crystal; symmetry; case; theory; remark; result
substitutional defect Co_Pt in an unsupported 1T-PtSe2 sheet one monolayer thick; -; -; rev-vdW-DF2; "its spin or shape changed in this method; such values missed their lab check"; "transition level above valence band (0/-1) 0.53 eV; transition level below conduction band (0/-1) 0.77 eV; transition level relative to the vacuum level (0/-1) -5.33 eV"
gaseous ReS2; -; name: rhenium disulfide; CCSD(T)//ωB97X-D3(BJ); "not checked against measurements; a ground state's spin is unsure"; adiabatic ionization energy 8.33 eV
InGaZnO4 (IGZO); P2/m; Hf_In–V_Ga complex, Ga and Zn ordered in rows, charge -1, spin 1/2, on the In site with 6 O at a mean 2.19 Å, about C1 symmetry, nucleus: Ga with 5 O at 1.80 to 2.17 Å, 2.17 Å from the atom with the most spin; HSE06; the isotropic part lacks core polarization; "principal ⁶⁹Ga hyperfine value (smallest in size) -45.0 MHz; principal ⁶⁹Ga hyperfine value (middle in size) -45.7 MHz; principal ⁶⁹Ga hyperfine value (largest in size) -47.9 MHz"
AlMe2Cl adsorbed on Ge(100)-(2×1), with one SH and one H on each dimer, and every SH on the same side of the row; -; coverage 0.78 per nm², intact; r2SCAN+rVV10; -; "deformation energy of the surface 0.19 eV; deformation energy of the adsorbate 0.31 eV; interaction energy of the deformed adsorbate and surface -1.52 eV; nonlocal dispersion term of the adsorption energy -0.29 eV"
In-Ga-Zn oxide (amorphous, 3:1:2 metal atomic ratio); -; "In atom (neighbours O at 2.09, 2.10, 2.13, 2.14 and 2.16 Å; nearest metal Zn at 3.28 Å; 5.2 Å from the defect) at an O vacancy (charge +1; the missing O was bonded to 1 In, 1 Ga and 2 Zn; nearest metals Ga at 2.0 Å, Zn at 2.1 Å, Zn at 2.3 Å, In at 2.6 Å and Ga at 3.3 Å)"; LAK on r2SCAN geometries; "a learned potential made the glass; this form is never the stable one in HSE06"; "net s spin on the atom (in its PAW sphere) 0.002 electrons; net p spin on the atom (in its PAW sphere) 0.001 electrons; net d spin on the atom (in its PAW sphere) 0.001 electrons"
single-layer MoS2 after substitution of 2 O for each of 2.9 S atoms per nm²; -; removal of one surface atom as SO(g), 1.40 nm² cell; r2SCAN+rVV10; "not checked against measurements; a rebuilt layer, which a real surface needn't reach; an upper bound; its electronic state is in doubt; this coverage is unstable against its neighbours, or a lower structure was missed"; removal energy (at the easiest site found, with any ligands taken from the surface) 1.41 eV
Cu(111) (clean surface); -; C atom (bonded to 2 H and O, and to Cu of the surface) of intact adsorbed HCHO, coverage 1.14 per nm²; r2SCAN ΔSCF on r2SCAN+rVV10 geometries; -; core-level C 1s binding energy (from the Fermi level, calibrated to one measured line) 284.23 eV
GaN (gallium(III) nitride); -; Hg_Ga center, charge -1, no free-carrier scattering, 1e20 defects/cm³, averaged over directions; r2SCAN + T-matrix and Boltzmann transport; this method missed its lab check on dopants that give free carriers; lattice thermal conductivity at 300 K (with only the defect's mass change) 108 W/(m K)
monoclinic arsenic selenide; P2_1/c; P_As center, on the 4e site with 3 Se neighbours at a mean 2.42 Å, with the pure elements as reservoirs; HSE06; not checked against measurements; "formation energy with Fermi level in mid gap 0.15 eV; most stable charge with Fermi level in mid gap 0.00 e; formation energy with Fermi level at valence band top (charge 0) 0.15 eV"
In-Ga-Zn oxide (amorphous, 10:1:1 metal atomic ratio); -; "O atom (bonded to 3 In and 1 Ga; 3.91 Å from the defect) at interstitial H (charge -1; as H on metal; nearest metals In at 1.8 Å, In at 2.1 Å, In at 2.9 Å, In at 2.9 Å and In at 3.2 Å)"; LAK on r2SCAN geometries; "such values missed their lab check; a learned potential made the glass; usually not the lowest form at this charge"; quadrupole coupling C_Q of ¹⁷O -2.69 MHz
H2O2 adsorbed on Si(100)-(2×1), with one OH and one H on each dimer, and every OH on the same side of the row; -; coverage 0.85 per nm², intact; r2SCAN+rVV10; at best metastable, as a reacted form is lower in r2SCAN+rVV10; "net Bader charge on the adsorbate -0.04 e; vacuum level shift on adsorption 0.11 eV"
intermediate in the aqueous cleavage of the Si-C bond of Si(OH)2F-CH3 (a cluster model of a low-k organosilicate) by OH⁻; -; "3 further explicit waters, etchant at 1 mol/L, associative path; at this point: adduct"; ωB97M-V/SMD//B3LYP-D4; -; "Si-C Wiberg bond order (bond to the leaving group) 0.75; intrinsic atomic orbital charge on the central Si 1.82 e; intrinsic atomic orbital charge on the leaving C -0.93 e"
substitutional Nb on the B site (Nb_B) in freestanding monolayer h-BN; -; -; rev-vdW-DF2; -; most stable charge with Fermi level in mid gap 0.00 e
amorphous Al2O3 surface with an OH density of 7.2 nm⁻²; -; "reaction CH3S* + H* → MeSH at a full inhibitor layer of methanethiol (bound by MeSH + OH* → CH3S* + H2O; 4.5 per nm²), 1.11 nm² cell"; rev-vdW-DF2//r2SCAN+rVV10; "r2SCAN+rVV10 missed its lab check on layers' densities and losses; an unconfirmed saddle; one patch of a glass that a learned potential made; the slab has a lower form"; activation barrier 0.90 eV
gaseous Rh(allyl)2; -; name: bis(allyl)rhodium; ωB97M-V//ωB97X-D3(BJ); spin-contaminated; "Rh 4d share of the orbital emptied by vertical ionization 48 %; C 2p share of the orbital emptied by vertical ionization 47 %; root-mean-square radius of the orbital emptied by vertical ionization 1.8 Å"
the aqueous cleavage of the Si-F bond of SiF3-F by HO2⁻ (keeping its O-O bond); -; 3 further explicit waters, etchant at 1 mol/L, associative path; ωB97M-V/C-PCM//B3LYP-D4; "this method missed its lab check; no saddle was found, so a constrained structure stands in for it"; Gibbs energy of the first transition state relative to the separated reactants (Si-O forms, 25 °C) 24.0 kJ/mol
the gas-phase dissociative ionization e⁻ + CoMe(CO)3 → CoMe(CO)2 + CO⁺ + 2 e⁻; -; -; PBE0-D3(BJ)//ωB97X-D3(BJ); "not checked against measurements; the double hybrid and the other functionals disagree; a ground state's spin is unsure"; thermochemical threshold energy at 0 K 15.04 eV
neutral loss of CH3 on electron ionization of gaseous CH3CF2 (products: CF2⁺ + CH3 + 2 e⁻); -; parent molecule: 1,1-difluoroethyl radical; ωB97M-V//ωB97X-D3(BJ); not checked against measurements; thermochemical threshold energy at 0 K 13.88 eV
tetragonal (P42/nmc) Hf0.5Zr0.5O2:Gd with Gd at a cation-site fraction of 12.5% and compensating V_O at an O-site fraction of 3.12%; -; clamped to the polar phase's (001) plane at +2% biaxial strain, in its own lowest orientation, one quasi-random Hf14Zr14Gd4O62 cell; LDA; "not checked against measurements; the tetragonal cell is distorted, and is tetragonal only on average"; "shortest edge of the pseudocubic cell 5.006 Å; middle edge of the pseudocubic cell 5.144 Å; longest edge of the pseudocubic cell 5.310 Å"
Cs4Au7Sn2; R-3m; r2SCAN structure; r2SCAN with spin–orbit coupling + Boltzmann transport with a constant mean free path; "the same calculation in r2SCAN missed its lab check; a component's sign depends on the scattering that is assumed"; "ordinary weak-field Hall coefficient at 295 K (negative if electron-like) (field along a) -0.392 ×10⁻¹⁰ m³/C; ordinary weak-field Hall coefficient at 295 K (negative if electron-like) (field along c) -39.8 ×10⁻¹⁰ m³/C; ordinary weak-field Hall coefficient at 295 K (negative if electron-like) (averaged over directions) -13.5 ×10⁻¹⁰ m³/C"
amorphous In-Zn oxide (In:Zn = 1:3); -; "O atom (bonded to 2 In and 2 Zn; 3.14 Å from the defect) at an O vacancy holding one H (charge +1; as H on metal; the missing O was bonded to 2 In and 1 Zn; nearest metals Zn at 1.8 Å, In at 2.1 Å, Zn at 2.7 Å, In at 2.7 Å and Zn at 2.9 Å)"; HSE06 on r2SCAN geometries; "such values missed their lab check; a learned potential made the glass; includes a lasting rearrangement of the glass"; quadrupole coupling C_Q of ¹⁷O 3.57 MHz
Σ5 (430)/(100)[001] asymmetric tilt grain boundary in fluorite NiSi2; -; -; PBEsol; not checked against measurements; grain boundary energy 1.018 J/m²
In3AlAs4; P-43m; Cr_Al center, an ordered alloy, in the growth that favours it most, with chemical potentials relative to the elements of -0.08 eV for Cr and -0.49 eV for Al; r2SCAN+rVV10 with HSE06 band edges; not checked against measurements; "formation energy with Fermi level at valence band top (charge +1) 0.97 eV; formation energy with Fermi level at valence band top (charge 0) 1.39 eV; formation energy with Fermi level at valence band top (charge -1) 2.28 eV; formation energy with Fermi level at valence band top (charge -2) 3.76 eV; formation energy with Fermi level in mid gap 1.39 eV"
isolated Al adatom at the A step of stepped Pt(111) (square microfacet); -; -; transition-state theory on RPBE with PBEsol's prefactor; "the same calculation in r2SCAN+rVV10 missed its lab check on barriers; the prefactor is assumed, and may be tenfold off; only a scale, as the barrier is under 3 kT"; rate per path of descending the step by exchange (400 °C) 2.6e+11 s⁻¹